Simulation summary

Formula, Symmetry, Case, Functional, Remark, Result
L12-ordered Pt3Co, -, "Pb-for-Pt substitution (PbPt), 1 in 24", HSE12, -, density of states within about 0.4 eV of the Fermi level 0.399 states/eV per atom; spin polarisation near the Fermi level -2.01 %; net spin moment of the cell 27.25 μB; largest spin moment on one atom 2.539 μB
BiPd4As3, Imm2, "(010)-oriented surface, 12.0 Å film", rev-vdW-DF2, -, density of states within about 0.2 eV of the Fermi level 0.540 states/eV per atom
Co2Fe5Mn, Cmm2, "(010)-oriented surface, 3.9 Å film", PBEsol, doubtful, work function 4.97 eV
Bi4Sc4Te3Se, I4mm, -, r2SCAN, -, density 7.585 g/cm³; mean distance to the nearest neighbour 2.948 Å; lattice constant a 6.065 Å; lattice constant c 17.59 Å; mean distance from Te to its 5 nearest neighbours 3.090 Å; mean distance from Se to its 5 nearest neighbours 3.057 Å